1. amorphous SiO2 with a surface OH density of 4.1 nm⁻², band of the bend of OH bonded to Si (mixed with the motion of the slab's own bonds; the 3rd highest in wavenumber of 3 such; 2 modes per cell) at the reacting site after the step O-H* + O-MoOCl3* → (O)2MoOCl2* + HCl (earlier: MoOCl4 binds at O-H and loses Cl as HCl), 1.5 nm² cell: r²SCAN+rVV10 (remark: one small patch, and a learned potential made the glass; the product may have lower forms) fraction of the band's vibrational character from the assigned motion 65 %